{"formula": "NiBi2", "sg": "#12", "case": "P = 0.5 GPa", "xc": "PET-OMAD-S (machine-learned potential)", "lowest ω_opt(Γ) (< 0 if imaginary) [cm⁻¹]": 55.00}
{"formula": "CaZnGa", "sg": "#194", "case": "P = 0.5 GPa", "xc": "DFT (PBEsol)", "lowest ω_opt(Γ) (< 0 if imaginary) [cm⁻¹]": 38.08}
{"formula": "KTiF2Cl2", "sg": "#123", "xc": "PET-OMat-S (machine-learned potential)", "volume per atom [A^3/atom]": 21.7}
{"formula": "Pt2Cu3Ni3", "sg": "#69", "xc": "DFT (PBEsol)", "mixing enthalpy with respect to Pm-3m PtNi3 and Pm-3m PtCu3 [meV per atom]": 41.25, "Poisson's ratio νH in the Hill approximation": 0.337, "longitudinal wave velocity of the polycrystalline aggregate [km s⁻¹]": 4.979, "transverse acoustic velocity vT in polycrystalline form [km s⁻¹]": 2.471, "Debye characteristic temperature from elastic data [K]": 361.1}